With r²SCAN, we obtain for IrSrSi3 in I4mm a V/N of 18.2 Å3/atom. With r²SCAN, we obtain for NiV2 in P42/mnm a crystallographic density Dx of 7.29 g/cm^3, a formation energy with respect to competing phases of 2 meV/atom, an E_coh per atom of 4.85 eV/atom and an electronic density of states at the Fermi level N(EF) of 1.03 per eV per atom.